Calculated properties

α-cristobalite SiO2(101) with 4.9 single silanols per nm², reaction O-SiH2(NMe2)* + NH3 → O-SiH2(NH2)* + HNMe2 (co-reactant's ligand exchange; following O-H* + SiH2(NMe2)2 → O-SiH2(NMe2)* + HNMe2; the grafted Si is bonded to one O of the surface), 1.63 nm² cell by HSE06-D3(BJ)//r²SCAN+rVV10 with a CCSD(T) cluster correction (remark: not checked against measurements) -> adsorption energy prior to reaction (negative values indicate binding) -0.57 eV, reaction energy with reactants and products at infinite separation 0.16 eV, energy change on going from infinitely separated reactants to surface-bound products, before any desorb -0.28 eV, desorption energy E_des of the gaseous product 0.43 eV